Relaxed structures from a DFT study of Cl on C's site next to interstitial H in SiC (P63mc)

They can include metastable forms and reference structures, such as a clean host or a free molecule. Learned potentials proposed many of the starting structures, and made any amorphous part.

A periodic cell (C79ClHSi80, charge -1, net moment 1 μB), relaxed in HSE06:
161
Lattice="-6.1558 10.6622 0 7.6948 -2.6655 -10.0772 -12.3116 -5.3311 0" pbc="T T T"
Si -6.153 -5.327 -10.073
Si -3.077 -5.332 -10.072
Si -6.154 0 -10.073
Si -10.77 2.663 -10.069
Si -0.003 5.33 -10.07
H 1.537 -0.892 -9.557
C -6.142 -5.329 -8.187
C -3.071 -5.331 -8.185
C -7.687 -2.66 -8.19
C -4.611 -2.664 -8.194
C -1.54 -2.662 -8.198
C 1.539 -2.735 -8.192
C 4.62 -2.664 -8.199
C -9.236 -0.003 -8.19
C -6.157 0.001 -8.187
C -3.088 0 -8.193
C -0.064 0.035 -8.194
C 3.137 0.033 -8.185
C -10.771 2.667 -8.184
C -7.695 2.664 -8.189
C -4.617 2.658 -8.201
C -1.546 2.672 -8.188
C 1.534 2.663 -8.189
C -6.157 5.325 -8.192
C -3.077 5.327 -8.193
C -0.005 5.332 -8.182
Si 1.536 -0.89 -8.067
Si -3.074 -3.554 -7.558
Si -0.008 -3.565 -7.555
Si -6.148 -3.549 -7.561
Si -7.694 -0.886 -7.557
Si -4.623 -0.889 -7.562
Si -1.556 -0.888 -7.566
Si 4.635 -0.889 -7.56
Si -9.232 1.774 -7.558
Si -6.156 1.777 -7.559
Si -3.083 1.778 -7.562
Si -0.013 1.79 -7.563
Si 3.085 1.792 -7.56
Si -4.617 4.432 -7.563
Si 1.535 4.442 -7.559
Si -3.068 7.099 -7.556
Si -0.001 7.11 -7.554
Si -4.606 -6.217 -7.549
Si -7.689 4.438 -7.545
Si -1.547 4.446 -7.545
C -7.642 -6.241 -5.677
C -3.075 -3.552 -5.664
C -9.236 -3.493 -5.677
C -6.135 -3.541 -5.673
C -10.782 -0.888 -5.665
C -7.691 -0.88 -5.664
C -4.626 -0.889 -5.667
C -1.57 -0.889 -5.662
Cl 1.534 -0.874 -5.67
C -12.307 1.78 -5.661
C -9.235 1.771 -5.666
C -6.158 1.772 -5.665
C -3.081 1.773 -5.664
C -0.018 1.805 -5.659
C -10.753 4.447 -5.659
C -7.683 4.431 -5.657
C -4.617 4.397 -5.69
C -1.554 4.449 -5.655
C -6.216 7.094 -5.691
C -3.019 7.102 -5.692
Si -6.131 -5.31 -5.021
Si -10.775 -2.651 -5.03
Si -7.669 -2.657 -5.022
Si -4.609 -2.665 -5.041
Si -1.54 -2.676 -5.031
Si -9.238 -0.004 -5.047
Si -6.163 0.004 -5.042
Si -3.112 0.005 -5.037
Si -13.845 2.661 -5.034
Si -10.768 2.668 -5.043
Si -7.697 2.665 -5.043
Si -4.624 2.659 -5.044
Si -1.567 2.7 -5.034
Si -9.211 5.327 -5.041
Si -6.107 5.328 -5.005
Si -3.139 5.341 -4.997
Si -0.014 5.333 -5.04
Si -0.231 0.134 -4.948
Si -8.761 -5.054 -4.838
Si -4.618 7.317 -4.784
C -4.613 -2.665 -3.152
C -12.308 0.001 -3.151
C -9.243 -0.006 -3.164
C -6.154 0.002 -3.156
C -3.079 -0.003 -3.156
C -10.773 2.664 -3.156
C -7.702 2.653 -3.155
C -4.616 2.666 -3.151
C -9.233 5.334 -3.154
C -9.235 -5.324 -3.087
C -10.773 -2.665 -3.146
C -7.688 -2.64 -3.135
C -0.018 0.01 -3.131
C -13.853 2.667 -3.145
C -1.54 2.66 -3.147
C -12.288 5.326 -3.132
C -6.195 5.302 -3.125
C -3.038 5.302 -3.113
C -7.692 7.994 -3.145
C -4.62 8.026 -3.074
Si -4.618 6.187 -2.582
Si -10.774 -4.435 -2.506
Si -7.667 -4.424 -2.523
Si -12.316 -1.772 -2.517
Si -9.23 -1.771 -2.515
Si -6.15 -1.77 -2.517
Si -3.077 -1.78 -2.518
Si -13.846 0.88 -2.509
Si -10.772 0.889 -2.529
Si -7.707 0.878 -2.537
Si -4.615 0.888 -2.529
Si -1.562 0.9 -2.499
Si -15.392 3.554 -2.502
Si -12.306 3.552 -2.517
Si -9.236 3.557 -2.529
Si -6.17 3.552 -2.521
Si -3.069 3.551 -2.506
Si -10.761 6.218 -2.515
Si -7.697 6.207 -2.511
Si -6.158 8.881 -2.504
C -7.725 0.868 -0.658
C -4.588 0.871 -0.654
C -10.774 -4.444 -0.618
C -12.309 -1.776 -0.623
C -9.237 -1.783 -0.623
C -6.151 -1.787 -0.633
C -13.848 0.892 -0.617
C -10.777 0.89 -0.633
C -1.533 0.89 -0.617
C -15.385 3.554 -0.613
C -12.313 3.552 -0.625
C -9.244 3.561 -0.639
C -6.156 3.579 -0.646
C -3.068 3.551 -0.623
C -13.841 6.223 -0.619
C -10.768 6.222 -0.623
C -7.698 6.226 -0.617
C -4.614 6.21 -0.631
C -9.231 8.882 -0.625
C -6.16 8.887 -0.614
Si -7.69 -2.667 0
Si -12.312 0.004 -0.004
Si -9.243 -0.004 -0.013
Si -6.156 -0.005 -0.024
Si -3.072 -0.005 -0.008
Si -10.774 2.667 -0.009
Si -7.699 2.665 -0.031
Si -4.614 2.664 -0.02
Si -15.381 5.332 0
Si -12.308 5.33 -0.006
Si -9.234 5.332 -0.002
Si -6.15 5.338 -0.015
Si -3.083 5.332 -0.007
Si -10.772 7.996 0
Si -4.615 7.982 -0.009

A periodic cell (C79ClHSi80, charge +2), relaxed in HSE06:
161
Lattice="-6.1558 10.6622 0 7.6948 -2.6655 -10.0772 -12.3116 -5.3311 0" pbc="T T T"
Si 0.001 -5.324 -10.075
Si -4.619 2.669 -10.074
C -6.161 -5.334 -8.196
C -3.079 -5.289 -8.219
C -7.687 -2.688 -8.195
C -4.618 -2.661 -8.19
C -1.533 -2.659 -8.189
C 1.541 -2.659 -8.19
C 4.61 -2.669 -8.188
Cl -9.235 0.004 -8.231
C -6.13 0.001 -8.193
C -3.065 0.003 -8.193
C 0.001 -0.013 -8.193
C 3.079 0.003 -8.187
C 1.528 2.639 -8.196
C -10.831 2.671 -8.228
C -7.637 2.677 -8.224
C -4.614 2.665 -8.186
C -1.543 2.662 -8.19
C -6.149 5.348 -8.19
C -3.092 5.336 -8.192
C -0.029 5.328 -8.197
Si -4.61 -6.2 -7.552
Si -6.128 -3.591 -7.554
Si -3.071 -3.543 -7.567
Si 0.005 -3.546 -7.559
Si -4.57 -0.894 -7.553
Si -1.534 -0.895 -7.559
Si 1.542 -0.893 -7.558
Si 4.618 -0.89 -7.557
Si -0.03 1.737 -7.557
Si -3.081 1.776 -7.555
Si -4.628 4.447 -7.558
Si -1.589 4.435 -7.558
Si -7.694 4.475 -7.556
Si -3.086 7.113 -7.559
Si -6.143 1.788 -7.544
Si 3.078 1.761 -7.54
Si -0.015 7.115 -7.55
Si -7.408 -1.054 -7.445
Si -9.234 2.346 -7.364
Si 1.251 4.275 -7.447
H -9.239 3.699 -6.801
C -7.698 -6.218 -5.663
C -9.234 -3.551 -5.657
C -6.157 -3.554 -5.662
C -3.081 -3.55 -5.671
C -4.614 -0.888 -5.663
C -1.54 -0.888 -5.666
C 1.538 -0.887 -5.661
C -12.311 1.774 -5.66
C -6.155 1.777 -5.655
C -3.078 1.776 -5.663
C -0.003 1.774 -5.667
C -4.615 4.444 -5.664
C -1.54 4.441 -5.667
C -6.153 7.115 -5.66
C -3.079 7.109 -5.661
C -10.79 -0.903 -5.647
C -7.677 -0.9 -5.645
C -9.234 1.767 -5.612
C -10.8 4.458 -5.644
C -7.673 4.46 -5.648
Si -1.545 -2.667 -5.053
Si -6.168 -5.327 -5.023
Si -7.691 -2.69 -5.013
Si -4.613 -2.667 -5.036
Si -9.234 -0.003 -5.038
Si -6.13 0.014 -5.014
Si -3.073 0.002 -5.038
Si -0.005 -0.003 -5.048
Si 3.077 -0.003 -5.045
Si 1.534 2.637 -5.015
Si -10.792 2.679 -5.002
Si -7.675 2.681 -5.003
Si -4.612 2.67 -5.037
Si -1.545 2.663 -5.039
Si -9.236 5.34 -5.033
Si -6.147 5.339 -5.039
Si -3.08 5.33 -5.049
Si -0.024 5.343 -5.019
Si -4.617 7.998 -5.047
Si -1.54 7.999 -5.049
C -9.231 -5.319 -3.159
C -4.62 -2.666 -3.15
C -9.234 -0.007 -3.16
C -3.08 0 -3.151
C -0.004 0.009 -3.162
C -13.839 2.663 -3.161
C -1.539 2.666 -3.155
C -6.159 5.326 -3.152
C -3.068 5.324 -3.162
C -7.708 7.993 -3.164
C -10.775 -2.667 -3.143
C -7.694 -2.664 -3.143
C -12.312 0 -3.145
C -6.154 0.001 -3.141
C -10.776 2.668 -3.13
C -7.691 2.667 -3.131
C -4.616 2.666 -3.149
C -12.317 5.335 -3.139
C -9.237 5.332 -3.146
C -4.616 7.997 -3.128
Si -15.355 3.574 -2.571
Si -4.615 6.179 -2.569
Si -6.193 8.902 -2.574
Si -10.775 -4.443 -2.521
Si -7.69 -4.437 -2.512
Si -12.317 -1.779 -2.519
Si -9.232 -1.778 -2.515
Si -6.153 -1.776 -2.514
Si -3.086 -1.775 -2.524
Si -13.849 0.889 -2.526
Si -10.771 0.887 -2.515
Si -7.694 0.887 -2.515
Si -4.614 0.891 -2.514
Si -1.547 0.892 -2.526
Si -3.076 3.548 -2.524
Si -12.31 3.561 -2.512
Si -9.233 3.558 -2.512
Si -6.152 3.55 -2.514
Si -10.775 6.221 -2.516
Si -7.7 6.218 -2.529
C -15.364 3.565 -0.66
C -4.615 6.188 -0.656
C -6.183 8.894 -0.663
C -10.774 -4.441 -0.628
C -12.317 -1.776 -0.632
C -9.23 -1.774 -0.63
C -6.155 -1.774 -0.625
C -13.848 0.887 -0.63
C -10.77 0.886 -0.624
C -7.695 0.887 -0.626
C -4.616 0.891 -0.622
C -1.544 0.889 -0.635
C -12.314 3.555 -0.618
C -9.233 3.554 -0.621
C -6.154 3.553 -0.62
C -3.078 3.554 -0.627
C -13.849 6.224 -0.626
C -10.775 6.22 -0.622
C -7.699 6.216 -0.63
C -9.235 8.885 -0.626
Si -4.617 7.995 -0.466
Si -10.772 -2.65 -0.011
Si -15.37 -0.01 -0.019
Si -12.304 -0.005 -0.004
Si -9.23 -0.001 0.001
Si -6.155 0.001 -0.001
Si -3.08 0.001 -0.001
Si -0.006 0.016 -0.019
Si -13.835 2.654 -0.016
Si -10.769 2.663 -0.004
Si -7.697 2.66 -0.005
Si -4.615 2.664 0.001
Si -1.537 2.664 -0.005
Si -15.386 5.35 -0.014
Si -9.244 5.327 -0.004
Si -6.175 5.321 -0.02
Si -10.779 7.997 -0.004
Si -7.714 7.983 -0.021

A periodic cell (C79ClHSi80, charge +2), relaxed in HSE06:
161
Lattice="-6.1558 10.6622 0 7.6948 -2.6655 -10.0772 -12.3116 -5.3311 0" pbc="T T T"
Si -7.698 2.665 -10.076
Si 0.005 5.334 -10.076
C -6.195 -5.351 -8.219
C -3.059 -5.385 -8.227
C -7.711 -2.664 -8.191
Cl -1.541 -2.665 -8.23
C 1.568 -2.659 -8.193
C 4.627 -2.669 -8.194
C -4.657 -2.62 -8.227
C -9.23 0.005 -8.189
C -6.157 0.003 -8.186
C -3.09 0.023 -8.195
C 0.016 0.025 -8.194
C 3.065 0 -8.189
C -10.776 2.653 -8.191
C -7.692 2.666 -8.186
C -4.626 2.661 -8.196
C -1.54 2.671 -8.19
C 1.545 2.679 -8.193
C -6.142 5.313 -8.194
C -3.074 5.329 -8.189
C 0.002 5.33 -8.189
Si -4.644 -6.235 -7.556
Si -6.184 -3.568 -7.556
Si -7.7 -0.891 -7.559
Si 4.606 -0.893 -7.564
Si -9.237 1.778 -7.559
Si -6.165 1.773 -7.556
Si -3.092 1.817 -7.554
Si 0.019 1.827 -7.556
Si 3.075 1.782 -7.558
Si -4.59 4.412 -7.554
Si -1.53 4.447 -7.558
Si 1.546 4.455 -7.559
Si -3.027 7.101 -7.554
Si 0.008 7.103 -7.559
Si -4.633 -0.882 -7.548
Si 1.552 -0.877 -7.537
Si -7.697 4.429 -7.548
Si -3.575 -3.839 -7.365
Si 0.288 -3.714 -7.444
Si -1.537 -0.556 -7.445
H -4.745 -4.515 -6.802
C -7.7 -6.222 -5.668
C -9.242 -3.553 -5.664
C -10.772 -0.885 -5.661
C -7.698 -0.886 -5.659
C -4.615 -0.888 -5.659
C 1.538 -0.887 -5.654
C -12.314 1.772 -5.665
C -9.233 1.776 -5.659
C -6.156 1.778 -5.664
C -3.081 1.781 -5.663
C -0.003 1.783 -5.666
C -7.693 4.447 -5.659
C -4.616 4.441 -5.663
C -1.542 4.441 -5.667
C -3.073 7.108 -5.663
C -6.183 -3.541 -5.647
C -3.069 -3.547 -5.614
C -1.535 -0.864 -5.646
C -10.776 4.415 -5.648
C -6.133 7.103 -5.644
Si -9.226 -5.326 -5.037
Si -6.165 -5.335 -5.034
Si -7.708 -2.661 -5.038
Si -4.64 -2.656 -5.005
Si -1.535 -2.662 -5.037
Si -9.234 0.002 -5.047
Si -6.158 0.001 -5.048
Si -3.101 0.015 -5.016
Si 0.023 0.019 -5.014
Si -13.843 2.668 -5.038
Si -10.777 2.654 -5.039
Si -7.696 2.666 -5.048
Si -4.622 2.664 -5.035
Si -1.542 2.671 -5.036
Si 1.538 2.67 -5.047
Si -9.238 5.309 -5.006
Si -6.155 5.307 -5.015
Si -3.074 5.33 -5.036
Si -0.006 5.33 -5.05
Si -4.587 8.01 -5.011
C -10.783 -2.671 -3.16
C -7.693 -2.669 -3.152
C -12.325 -0.003 -3.162
C -6.145 -0.002 -3.16
C -13.851 2.668 -3.151
C -10.776 2.671 -3.152
C -7.692 2.679 -3.16
C -1.543 2.666 -3.152
C -3.082 5.332 -3.154
C -7.688 8.002 -3.159
C -9.233 -5.33 -3.15
C -4.62 -2.662 -3.132
C -9.234 0.002 -3.127
C -3.077 0.002 -3.143
C 0.001 0.001 -3.145
C -4.618 2.667 -3.15
C -12.313 5.331 -3.145
C -9.234 5.329 -3.132
C -6.154 5.334 -3.142
C -4.612 8 -3.141
Si -9.237 -1.814 -2.568
Si -10.81 0.906 -2.569
Si -7.66 0.911 -2.572
Si -10.771 -4.447 -2.519
Si -7.696 -4.446 -2.52
Si -12.319 -1.778 -2.526
Si -6.158 -1.775 -2.521
Si -3.075 -1.776 -2.515
Si -13.861 0.892 -2.524
Si -4.612 0.894 -2.518
Si -1.537 0.892 -2.517
Si -15.384 3.558 -2.513
Si -12.317 3.556 -2.521
Si -9.235 3.554 -2.522
Si -6.151 3.559 -2.518
Si -3.08 3.558 -2.521
Si -10.777 6.218 -2.514
Si -7.694 6.223 -2.515
Si -4.613 6.222 -2.514
Si -6.151 8.887 -2.513
C -9.232 -1.802 -0.657
C -10.795 0.905 -0.658
C -7.666 0.907 -0.657
C -10.772 -4.445 -0.631
C -12.317 -1.778 -0.63
C -6.153 -1.775 -0.625
C -13.856 0.891 -0.633
C -4.615 0.89 -0.623
C -1.538 0.885 -0.632
C -15.387 3.557 -0.621
C -12.313 3.553 -0.623
C -9.233 3.558 -0.626
C -6.157 3.558 -0.624
C -3.085 3.557 -0.631
C -13.852 6.222 -0.623
C -10.775 6.22 -0.621
C -7.694 6.224 -0.625
C -4.616 6.224 -0.626
C -9.23 8.884 -0.625
C -6.154 8.886 -0.625
Si -9.232 0.003 -0.465
Si -10.788 -2.677 -0.017
Si -7.677 -2.671 -0.018
Si -12.332 -0.005 -0.018
Si -6.137 -0.009 -0.017
Si -3.07 -0.001 -0.005
Si -16.927 2.668 0
Si -13.855 2.664 0.001
Si -10.771 2.686 -0.018
Si -7.695 2.689 -0.017
Si -4.617 2.67 -0.001
Si -1.556 2.659 -0.011
Si -12.313 5.331 -0.008
Si -9.232 5.342 -0.005
Si -6.152 5.341 -0.005
Si -3.083 5.332 0
Si -10.763 7.995 -0.004
Si -6.157 10.66 0

A periodic cell (C79ClHSi80, charge +1, net moment 1 μB), relaxed in HSE06:
161
Lattice="-6.1558 10.6622 0 7.6948 -2.6655 -10.0772 -12.3116 -5.3311 0" pbc="T T T"
Si -6.153 -5.326 -10.075
Si -10.771 2.662 -10.072
Si -7.693 2.662 -10.073
Si -0.004 5.328 -10.073
H 1.539 -0.891 -9.595
C -6.144 -5.33 -8.185
C -3.073 -5.333 -8.19
C -7.687 -2.66 -8.185
C -4.614 -2.666 -8.19
C -1.539 -2.665 -8.193
C 1.538 -2.735 -8.194
C 4.617 -2.663 -8.186
C -9.236 -0.003 -8.19
C -6.157 0.002 -8.191
C -3.088 -0.001 -8.193
C -0.06 0.031 -8.196
C 3.136 0.032 -8.191
C -10.772 2.665 -8.187
C -7.697 2.661 -8.19
C -4.618 2.661 -8.194
C -1.545 2.668 -8.19
C 1.537 2.659 -8.179
C -6.159 5.322 -8.191
C -3.077 5.325 -8.193
C -0.002 5.33 -8.186
Si 1.538 -0.891 -8.121
Si -4.608 -6.221 -7.561
Si -6.149 -3.552 -7.56
Si -3.077 -3.556 -7.561
Si -0.009 -3.569 -7.566
Si -7.693 -0.883 -7.565
Si -4.623 -0.889 -7.565
Si -1.557 -0.888 -7.573
Si 4.635 -0.885 -7.566
Si -9.234 1.773 -7.56
Si -6.156 1.776 -7.561
Si -3.083 1.777 -7.564
Si -0.014 1.786 -7.568
Si 3.09 1.789 -7.567
Si -7.695 4.434 -7.558
Si -4.617 4.435 -7.565
Si -1.542 4.442 -7.561
Si 1.536 4.442 -7.56
Si -3.071 7.094 -7.564
Si 0.001 7.107 -7.558
C -7.666 -6.22 -5.658
C -6.15 -3.551 -5.662
C -3.077 -3.555 -5.666
C -9.221 -3.522 -5.659
C -10.778 -0.891 -5.666
C -7.695 -0.876 -5.67
C -4.628 -0.892 -5.669
C -1.564 -0.894 -5.665
Cl 1.541 -0.889 -5.662
C -12.309 1.778 -5.663
C -9.238 1.77 -5.668
C -6.158 1.775 -5.667
C -3.081 1.775 -5.666
C -0.011 1.801 -5.66
C -10.759 4.439 -5.666
C -7.7 4.425 -5.667
C -4.617 4.424 -5.676
C -1.538 4.442 -5.665
C -6.203 7.083 -5.68
C -3.032 7.089 -5.677
Si -6.108 -5.323 -5.031
Si -4.61 -2.665 -5.039
Si -1.549 -2.678 -5.027
Si -10.774 -2.647 -5.023
Si -7.664 -2.627 -5.035
Si -9.241 0 -5.045
Si -6.16 0.007 -5.042
Si -3.118 0.004 -5.039
Si -13.838 2.656 -5.025
Si -10.768 2.661 -5.041
Si -7.701 2.656 -5.043
Si -4.624 2.661 -5.042
Si -1.567 2.694 -5.034
Si -9.222 5.327 -5.04
Si -6.158 5.298 -5.031
Si -3.086 5.307 -5.023
Si -0.003 5.332 -5.038
Si -8.959 -5.168 -4.924
Si -0.273 0.157 -4.925
Si -4.619 7.425 -4.827
C -7.69 -2.661 -3.15
C -4.612 -2.666 -3.154
C -12.312 -0.001 -3.152
C -9.242 -0.006 -3.165
C -6.157 -0.002 -3.157
C -3.077 -0.004 -3.158
C -10.775 2.664 -3.156
C -7.701 2.659 -3.157
C -4.617 2.666 -3.154
C -9.234 5.332 -3.155
C -9.219 -5.321 -3.124
C -10.774 -2.663 -3.146
C -0.012 0.007 -3.124
C -13.849 2.664 -3.146
C -1.54 2.664 -3.149
C -12.304 5.333 -3.146
C -6.172 5.322 -3.147
C -3.063 5.32 -3.136
C -7.695 7.993 -3.146
C -4.617 8.002 -3.088
Si -10.772 -4.425 -2.506
Si -7.662 -4.424 -2.487
Si -12.316 -1.771 -2.513
Si -9.231 -1.771 -2.517
Si -6.148 -1.776 -2.522
Si -3.08 -1.779 -2.515
Si -13.847 0.88 -2.51
Si -10.773 0.888 -2.524
Si -7.707 0.881 -2.536
Si -4.616 0.885 -2.531
Si -1.568 0.903 -2.488
Si -15.378 3.546 -2.503
Si -12.305 3.552 -2.516
Si -9.238 3.554 -2.528
Si -6.165 3.554 -2.529
Si -3.076 3.553 -2.514
Si -10.762 6.221 -2.516
Si -7.698 6.209 -2.513
Si -4.619 6.185 -2.509
Si -6.167 8.876 -2.502
C -7.726 0.868 -0.66
C -4.587 0.869 -0.656
C -6.157 3.583 -0.654
C -10.771 -4.447 -0.624
C -12.309 -1.778 -0.623
C -9.235 -1.784 -0.626
C -6.155 -1.793 -0.639
C -13.85 0.89 -0.62
C -10.779 0.888 -0.629
C -1.535 0.89 -0.612
C -15.388 3.554 -0.621
C -12.314 3.554 -0.627
C -9.248 3.56 -0.642
C -3.065 3.557 -0.631
C -13.847 6.218 -0.613
C -10.771 6.219 -0.626
C -7.697 6.222 -0.619
C -4.615 6.211 -0.611
C -9.231 8.882 -0.623
C -6.159 8.885 -0.619
Si -10.771 -2.666 0
Si -7.693 -2.665 0
Si -15.387 -0.002 0
Si -12.313 0.001 -0.002
Si -9.243 -0.004 -0.013
Si -6.157 -0.013 -0.036
Si -3.075 -0.006 -0.004
Si -13.848 2.665 0.001
Si -10.775 2.665 -0.009
Si -7.707 2.668 -0.041
Si -4.609 2.668 -0.035
Si -12.306 5.327 0
Si -9.236 5.329 -0.006
Si -6.157 5.333 -0.005
Si -10.773 7.993 -0.004
Si -4.616 7.99 -0.001

A periodic cell (C79ClHSi80), relaxed in HSE06:
161
Lattice="-6.1558 10.6622 0 7.6948 -2.6655 -10.0772 -12.3116 -5.3311 0" pbc="T T T"
Si -6.154 -0.002 -10.076
Si 3.069 0.005 -10.072
Si -7.692 2.661 -10.074
Si -4.609 2.657 -10.067
Si 1.533 2.669 -10.062
Si 4.609 2.665 -10.075
Si 0.004 5.328 -10.073
Si 3.078 5.329 -10.075
Si 1.539 7.992 -10.075
C -6.194 -5.356 -8.218
C -3.057 -5.392 -8.228
C -7.716 -2.668 -8.19
Cl -1.535 -2.666 -8.221
C 1.569 -2.669 -8.191
C 4.624 -2.67 -8.191
C -4.666 -2.635 -8.23
C -9.235 0.003 -8.189
C -6.167 -0.001 -8.188
C -3.147 0 -8.243
C 0.066 0.002 -8.236
C 3.074 0 -8.185
C -10.774 2.658 -8.191
C -7.686 2.659 -8.186
C -4.601 2.654 -8.184
C -1.54 2.736 -8.233
C 1.52 2.674 -8.18
C -6.137 5.301 -8.196
C -3.08 5.338 -8.188
C 0.008 5.343 -8.187
Si -4.639 -6.227 -7.555
Si -6.183 -3.572 -7.56
Si -7.702 -0.892 -7.565
Si -4.624 -0.884 -7.572
Si 1.54 -0.878 -7.558
Si 4.604 -0.893 -7.567
Si -9.234 1.776 -7.563
Si -6.141 1.773 -7.561
Si 3.053 1.784 -7.562
Si -7.69 4.425 -7.556
Si -4.586 4.401 -7.558
Si 1.538 4.44 -7.563
Si -1.531 4.46 -7.576
Si -3.041 7.1 -7.555
Si 0.011 7.107 -7.56
Si 0.256 -3.706 -7.467
Si -2.998 1.761 -7.537
Si -0.074 1.773 -7.539
Si -3.551 -3.831 -7.379
Si -1.54 -0.164 -7.331
H -4.726 -4.518 -6.813
C -7.7 -6.223 -5.669
C -9.24 -3.553 -5.663
C -6.181 -3.543 -5.652
C -10.772 -0.883 -5.664
C -7.696 -0.888 -5.666
C -4.611 -0.889 -5.667
C 1.535 -0.886 -5.661
C -12.313 1.773 -5.665
C -9.232 1.776 -5.665
C -6.156 1.777 -5.664
C -7.692 4.444 -5.664
C -4.617 4.443 -5.664
C -1.542 4.444 -5.675
C -6.136 7.102 -5.653
C -3.074 7.108 -5.663
C -3.067 -3.552 -5.616
C -1.534 -0.865 -5.616
C -3.095 1.791 -5.641
C 0.011 1.793 -5.644
C -10.774 4.411 -5.647
Si -9.233 0 -5.056
Si -6.152 -0.002 -5.055
Si -0.007 5.326 -5.054
Si -6.164 -5.336 -5.04
Si -10.773 -2.659 -5.042
Si -7.707 -2.664 -5.043
Si -4.634 -2.653 -5.015
Si -1.534 -2.649 -5.048
Si -3.089 0.019 -5.007
Si 0.012 0.022 -5.006
Si 3.078 0.003 -5.044
Si -13.846 2.667 -5.042
Si -10.775 2.651 -5.038
Si -7.693 2.663 -5.05
Si -4.623 2.667 -5.03
Si -1.542 2.665 -5.041
Si -9.234 5.31 -5.009
Si -6.152 5.313 -5.025
Si -3.074 5.328 -5.042
Si -4.595 8.011 -5.023
C -9.232 -5.332 -3.152
C -10.774 -2.669 -3.151
C -7.691 -2.671 -3.154
C -12.322 -0.005 -3.163
C -9.233 -0.003 -3.152
C -6.147 -0.004 -3.162
C -13.852 2.665 -3.155
C -10.775 2.664 -3.153
C -7.694 2.673 -3.161
C -12.314 5.329 -3.155
C -6.155 5.333 -3.151
C -3.082 5.33 -3.155
C -7.689 7.998 -3.157
C -4.62 -2.664 -3.138
C -3.085 0.002 -3.129
C 0.007 0.002 -3.131
C -4.625 2.668 -3.142
C -1.543 2.667 -3.148
C -9.233 5.325 -3.135
C -4.615 7.998 -3.145
Si -9.232 -1.805 -2.561
Si -10.796 0.894 -2.563
Si -7.672 0.9 -2.567
Si -10.767 -4.446 -2.515
Si -7.693 -4.449 -2.521
Si -12.316 -1.781 -2.525
Si -6.156 -1.777 -2.521
Si -3.075 -1.778 -2.514
Si -13.859 0.889 -2.526
Si -4.618 0.894 -2.512
Si -1.539 0.89 -2.515
Si -9.235 3.549 -2.513
Si -15.387 3.555 -2.515
Si -12.317 3.555 -2.523
Si -6.155 3.56 -2.514
Si -3.083 3.555 -2.519
Si -10.779 6.216 -2.518
Si -7.691 6.222 -2.517
Si -4.616 6.219 -2.515
Si -6.154 8.886 -2.512
C -9.227 -1.806 -0.659
C -10.787 0.888 -0.664
C -7.675 0.893 -0.665
C -10.768 -4.449 -0.627
C -12.315 -1.783 -0.629
C -6.152 -1.778 -0.626
C -13.856 0.888 -0.635
C -4.62 0.89 -0.618
C -1.539 0.883 -0.628
C -15.389 3.553 -0.624
C -12.317 3.553 -0.637
C -9.234 3.553 -0.624
C -6.157 3.56 -0.631
C -3.086 3.555 -0.629
C -13.847 6.214 -0.625
C -10.78 6.219 -0.633
C -7.689 6.223 -0.634
C -4.62 6.219 -0.626
C -9.231 8.881 -0.622
C -6.155 8.883 -0.624
Si -9.23 -0.007 -0.366
Si -10.781 -2.679 -0.016
Si -7.677 -2.679 -0.014
Si -12.327 -0.005 -0.017
Si -6.145 -0.007 -0.01
Si -3.075 -0.004 -0.002
Si -10.781 2.672 -0.01
Si -7.688 2.675 -0.005
Si -1.555 2.657 -0.009
Si -9.233 5.35 -0.008
Si -10.765 7.988 0
